Calculated properties

crystal; space group; case; experimental value; functional; remark; result
CoFe2Ir6Zr3; #12; -; -; PBEsol+DMFT; -; "largest lasting magnetic moment of any d shell in the paramagnetic regime 1.827 μ_B; largest instantaneous d-shell magnetic moment 2.344 μ_B; quasiparticle mass enhancement factor m*/mb 2.859"
1T-palladium diselenide; -; +2% axial strain in the [0001] direction; -; SCAN; -; "density of states within about 0.2 eV of the Fermi energy 0.354 states/eV per atom; mean Fermi speed 4.737 10⁵ m/s"
As4O2Se3S; P1; -; -; PBEsol+D3(BJ); doubtful: this method may have relaxed the cell to another structure than the given one; atomic volume 18.7 Å³ per atom
CaYAu2Li2; Cm; -; -; r2SCAN+SOC; -; "density of states within about 0.4 eV of the Fermi energy 0.549 states/eV per atom; mixing energy relative to CaAuLi and YAuLi in the Imm2 structure -9.461 meV/atom"
WMoNaCs3O8; #156; (0001) in-plane biaxial strain of +1%; -; r2SCAN; -; atomic volume 20.9 Å³ per atom
Al5Sb3As2; #8; -; -; PBEsol; doubtful; electron band mass 0.37 m0
HgZnCd2Be2S6; #8; +0.75% [100]/[010] shear strain; -; GW (G0W0@r2SCAN); -; computed E_gap 2.51 eV
HfTi2AlC4; Pmmm; -; -; r2SCAN-L; -; density of states within about 0.2 eV of the Fermi energy 0.371 states/eV per atom
Al3GaInScP6; #143; -; -; GFN1-xTB (tight binding); -; atomic volume 21.9 Å³ per atom
Ra2ZrSnO6; Fm-3m; +1% biaxial strain in the (001) plane; -; PET-MAD-S 1.6 (machine-learned potential); -; "energy relative to the unstrained structure 2.647 meV/atom; mean in-plane stress σ∥ (positive = tensile) 2.817 GPa"
PtZr2Ti; #40; -; -; HSE06; -; density of states within about 0.2 eV of the Fermi energy 0.782 states/eV per atom
SnSi3; #166; -; -; r2SCAN+rVV10; -; computed E_gap 0.26 eV
chalcopyrite copper aluminium ditelluride; -; -; refractive index 3.3 (chalcopyrite); r2SCAN+D3(BJ); -; "ε∞ (isotropic average) 8.555; mean long-wavelength refractive index 2.925"
Te4AsP3Cl4; P3m1; -; -; HLE17; -; electron band mass 0.31 m0
K3CsH4O4; #1; -; -; r2SCAN; -; formation energy per atom -1.41 eV atom⁻¹
CuK4RbO2Se; #123; -; -; r2SCAN; -; atomic volume 27.9 Å³ per atom
WCaSeO3; #1; -; -; PBEsol; -; static εr 18.7
Zn6S3Se2Te; #156; -; -; r2SCAN; -; computed lowest direct band-gap energy E_dir 0.803 eV
Ti2Ta4C3; #156; -; -; r2SCAN; -; density of states within about 0.2 eV of the Fermi energy 0.697 states/eV per atom
NaScTe2; #164; -; -; PET-OMat-S (machine-learned potential); -; "Hill shear modulus 18.52 GPa; VRH Young's modulus 46.64 GPa; second-order elastic constant C11 62.22 GPa; second-order elastic constant C12 20.23 GPa; second-order elastic constant C13 17.75 GPa; second-order elastic constant C33 55.19 GPa"
RhCsRb2F6; #225; -; -; HSE06; -; min. optical phonon freq. at Γ (imag. as negative) -88.08 1/cm
Ga6AlP3Bi4; #160; -; -; PET-OMAD-S (machine-learned potential); -; "second-order elastic constant C44 20.28 GPa; ν_VRH 0.312; longitudinal acoustic velocity (polycrystalline average) 3.611 km/s; transverse acoustic velocity vT in polycrystalline form 1.889 km/s; elastic-constant Debye temperature TD 211.6 K"
CaBa3Te4; #65; -; -; PBEsol; without LO-TO splitting; highest optical phonon frequency at Γ 155 1/cm
B4PAsSb2; #25; pressurized to 6 GPa; -; PET-MAD-S 1.6 (machine-learned potential); without LO-TO splitting; highest optical phonon frequency at Γ 770 1/cm